Computed values

- In₅GaSb₆ (P3m1): r2SCAN cell volume per atom 34 A^3/atom